First-principles data

| crystal | system | theory | remark | result |
|---|---|---|---|---|
| amorphous In-Ga oxide (In:Ga = 2:1) | O atom (bonded to 2 In and 2 Ga; 3.79 Å from the defect) at interstitial H (charge -1; as a hydroxyl; nearest metals Ga at 2.4 Å, In at 2.6 Å, Ga at 2.8 Å, In at 3.0 Å and In at 3.1 Å) | LAK on r²SCAN geometries | such values missed their lab check; a learned potential made the glass; metals trap two of the electrons, and in HSE06 such forms are almost never as stable as charge +1 | ¹⁷O C_Q 3.78 MHz |
| hydroxylated α-Al2O3(0001), with 15.3 bridging OH per nm² | band of the symmetric C-H stretch of CH3 bonded to Si (3 modes per cell) at the reacting site before the step O-SiMe3* + Al2Me6 → O-Al2Me5* + SiMe4 (earlier: SiMe3(NMe2) binds at O-H and loses NMe2 as HNMe2), 1.4 nm² cell | rev-vdW-DF2 | - | average length of the stretching bonds 1.104 Å |